Simulation summary

At the r²SCAN level, ordered Mg<sub>0.25</sub>Zn<sub>0.75</sub>Te (P-43m) shows an average volume per atom of 30 A^3/atom. According to PET-OMat-S (machine-learned potential), Al<sub>5</sub>As<sub>6</sub>In (P-31m) (-1% uniaxial strain along [1-100]) (remark: without LO-TO splitting) has a top zone-centre optical mode of 284 cm⁻¹.